Simulation summary

PBEsol predicts that HfZrN in Cmmm (-2% uniaxial strain along [010]) has a V/N of 15.2 A^3/atom.

PET-MAD-S 1.6+D3(BJ) (machine-learned potential) predicts that sulphotsumoite (Bi3Te2S) has a V/N of 32.2 A^3/atom.

PW91 gives WNb2HfN2 in P4mm a V/N of 13.5 A^3/atom.

PBEsol gives CoGe in Pnma a V/N of 12.7 A^3/atom.

r2SCAN gives W3Ge2Si4 in Cm (+0.75% biaxial strain in the (001) plane) a V/N of 14.1 A^3/atom.

PET-MAD-S 1.6 (machine-learned potential) gives Sn3HfSe8 in Pm-3m (at 8 GPa) a V/N of 22.7 A^3/atom.

PET-OMat-S (machine-learned potential) gives Al6CuCo in P-6m2 a V/N of 14.9 A^3/atom.

MACE-MPA-0 (machine-learned potential) gives In4P3As in Amm2 (+2% uniaxial strain along [001]) a V/N of 27.5 A^3/atom.